Crystal; Space group; System; Method; Remark; Hole effective mass (harmonic mean over directions) [m0]
HgInBr4; P-1; on the lattice of HgGaBr4; rev-vdW-DF2; -; 1.114
C12H6N2O2S; P21/c; -; r²SCAN+D4; doubtful: the result may have an error that comes from the set-up or the analysis; 3.271